First-principles data

Calculations on Hf2MnCo3 (space group P63/mmc) with DFT (PBEsol) (remark: not the ground state) yield a lattice parameter along the a axis of 4.833 Å and a c-axis lattice parameter of 7.756 Å.
With r2SCAN meta-GGA, we obtain for Fe substituting for Co (next to 2 B) in Co21Ga2B6 (space group Fm-3m) (1 in 21) a near-Fermi-level density of states (DOS, window half-width ≈ 0.4 eV) of 0.892 states/eV per atom, a spin polarization P close to the Fermi level of -59.29 %, a total magnetic moment per cell of 26.24 Bohr magnetons and a largest atomic spin magnetic moment of 2.694 Bohr magnetons.
With r2SCAN meta-GGA, we obtain for a (112̄0)-oriented Ag1 S2 Y1 surface (space group P3m1, trigonal) (6.0 Å thick film) an electron affinity (EA) of 2.9 eV.
Calculations on Ga1 Hf2 Zn2 (space group Cmmm, orthorhombic) with DFT (PBEsol) yield a compression modulus of 125 GPa.
With HSE06 hybrid DFT, we obtain for a silver-for-titanium substitution in Mo4 Ti1 (space group R3̄m, rhombohedral) (on 1 of 7 sublattice sites) a near-Fermi-level density of states (DOS, window half-width ≈ 0.4 eV) of 0.511 states/eV per atom.
With r²SCANh, we obtain for the neutral selenium vacancy (site 2 of 3) in S1 Sb4 Se3 Te2 (space group Cm, monoclinic) (calculated in a cell of 30 atoms) (remark: doubtful: the cells may differ in a second way, such as a distortion that only some of them made, so their differences needn't come from the stated change) a calculated width of the largest electronic gap close to EF of 0.736 eV and a calculated occupied-unoccupied gap of 0.736 eV.
With HSE06 hybrid DFT, we obtain for the (110) surface of Mn2ZnGa (space group Fm-3m) (8.3 Å film) a work function φ of 4.2 eV.
Calculations on Be1 S1 Te2 Zn2 (space group P6₃mc, hexagonal) with DFT (PBEsol) yield a compression modulus of 60 GPa.
Calculations on Cd substituting for Mn in MnFe2Al (space group I4/mmm) (1 in 8) with DFT (PBEsol) (remark: doubtful: the moment doesn't fit the electron count, so bands are partly filled on this k-mesh) yield a total magnetic moment per cell of 1.853 Bohr magnetons and a largest atomic spin magnetic moment of 2.219 Bohr magnetons.
Calculations on a (112̄0)-oriented Cr1 N1 Si1 Ti1 surface (space group R3m, rhombohedral) (7.2 Å thick film) with PET-OMat-S (machine-learned potential) yield a γ_surf of 1.7 J/m2.
Calculations on a (010)-oriented Cl1 H2 O2 Tb1 surface (space group P2₁/m, monoclinic) (3.6 Å thick film) with HSE03 (remark: not the ground state) yield a magnetic moment per atom of 1.0 μ_B/atom.
With HSE06 hybrid DFT, we obtain for a (010)-oriented Cl1 Lu1 O3 Se1 surface (space group Pnma, orthorhombic) (6.8 Å thick film) a calculated minimum direct band gap of 6.268 eV.